First-principles data

KCu2Mg2V3O12 (C2/c); DFT-r2SCAN; nearest-neighbour V–O distance 1.67 angstrom; nearest-neighbour Cu–O distance 1.91 angstrom; nearest-neighbour Mg–O distance 2.03 angstrom; nearest-neighbour K–O distance 2.62 angstrom
C12H23NO6 (P1); r²SCAN+rVV10; nearest-neighbour H–O distance 0.98 angstrom; nearest-neighbour C–H distance 1.09 angstrom; nearest-neighbour C–O distance 1.23 angstrom; nearest-neighbour C–N distance 1.34 angstrom
Y₃RuSi₂ (Pnma, orthorhombic); DFT-r2SCAN; nearest-neighbour Ru–Si distance 2.47 angstrom; nearest-neighbour Y–Ru distance 2.78 angstrom; nearest-neighbour Y–Si distance 2.95 angstrom
SrMg₆Sn₆ (Immm, orthorhombic); DFT-r2SCAN; shortest Sn–Sn distance 2.88 angstrom; nearest-neighbour Mg–Sn distance 2.92 angstrom; nearest-neighbour Sr–Sn distance 3.30 angstrom
CsNaCoBr₄ (P2₁/m, monoclinic); r²SCAN+U+rVV10; nearest-neighbour Co–Br distance 2.38 angstrom; nearest-neighbour Na–Br distance 2.86 angstrom; nearest-neighbour Cs–Br distance 3.45 angstrom
ScCrZn4 (F-43m); DFT-r2SCAN; shortest Zn–Zn distance 2.52 angstrom; nearest-neighbour Cr–Zn distance 2.97 angstrom; nearest-neighbour Sc–Zn distance 2.97 angstrom
K₃CeTh₂Se₆ (C2/m, monoclinic); r²SCAN+rVV10; nearest-neighbour Th–Se distance 2.96 angstrom; nearest-neighbour Ce–Se distance 3.02 angstrom; nearest-neighbour K–Se distance 3.23 angstrom
TiW₅Cr₆ (Immm, orthorhombic); DFT-r2SCAN; nearest-neighbour W–Cr distance 2.60 angstrom; nearest-neighbour Ti–Cr distance 2.62 angstrom
Ba2Rh3IrSn4 (P-4m2); DFT-r2SCAN; nearest-neighbour Ir–Sn distance 2.67 angstrom; nearest-neighbour Rh–Sn distance 2.67 angstrom; nearest-neighbour Ba–Sn distance 3.53 angstrom
BaIr₂GeP (I4mm, tetragonal); DFT-r2SCAN; nearest-neighbour Ir–P distance 2.32 angstrom; nearest-neighbour Ir–Ge distance 2.48 angstrom; nearest-neighbour Ba–P distance 3.43 angstrom
Al2S2BrCl (Cm); r²SCAN+rVV10; nearest-neighbour Al–Cl distance 2.10 angstrom; nearest-neighbour Al–Br distance 2.25 angstrom; nearest-neighbour Al–S distance 2.29 angstrom
TaGeSi (P3₂12, trigonal); DFT-r2SCAN; nearest-neighbour Ge–Si distance 2.60 angstrom; nearest-neighbour Ta–Si distance 2.64 angstrom
AuGa (Pnma, orthorhombic); DFT-r2SCAN; nearest-neighbour Au–Ga distance 2.60 angstrom
SrZrSi₃O₉ (P6̄c2, hexagonal); DFT-r2SCAN; nearest-neighbour Si–O distance 1.61 angstrom; nearest-neighbour Zr–O distance 2.09 angstrom; nearest-neighbour Sr–O distance 2.64 angstrom
Ba₈Bi₁₀O₂₇ (R3̄, rhombohedral); DFT-r2SCAN; nearest-neighbour Bi–O distance 2.15 angstrom; nearest-neighbour Ba–O distance 2.75 angstrom
MnGa (I4/mmm, tetragonal); DFT-r2SCAN; shortest Ga–Ga distance 2.49 angstrom; shortest Mn–Mn distance 2.67 angstrom